First-principles data

With r²SCAN, we obtain for the CuTiSi (2 1 0) surface [Pnma, #62] a surface energy of 1.8 J m-2. With r²SCAN, we obtain for the Rh3V5 (1 0 2) surface [P-4m2, #115] a surface energy of 2.7 J m-2. Calculations on the Al4CrC4 (0 0 1) surface [P21/m, #11] with GGA-PBEsol yield a surface energy of 1.2 J m-2. Calculations on the MoNbO4 (1 2 0) surface [Pca21, #29] with r2SCAN+U yield a surface energy of 1.2 J m-2. Calculations on the GaCr (0 1 0) surface [Pnma, #62] with r²SCAN yield a surface energy of 1.1 J m-2. Calculations on the IrMnSi (1 1 1) surface [Pnma, #62] with r²SCAN yield a surface energy of 2.0 J m-2. Calculations on the W4TaC5 (0 1 1) surface [Amm2, #38] with r²SCAN yield a surface energy of 3.7 J m-2. With r²SCAN, we obtain for the ZnPa2Si2 (1 1 0) surface [P4/mbm, #127] a surface energy of 1.6 J m-2. With r²SCAN, we obtain for the (010) surface of Ti6CrFe5N2 [Imma] a surface energy of 2.6 J m-2. Calculations on the FeN (2 1 0) surface [P42/mnm, #136] with r²SCAN (remark: perhaps lowered by a distortion) yield a surface energy of 1.7 J m-2. With r²SCAN, we obtain for the BiNb6Sb (0 1 0) surface [Fmmm, #69] a surface energy of 1.4 J m-2. Experimentally, Al2O3 (phase not stated) has a mean surface energy of 0.905 J/m² (polycrystal). With r²SCAN, we obtain for the Al2O3 (10-11) surface [P61, #169] a surface energy of 1.5 J m-2.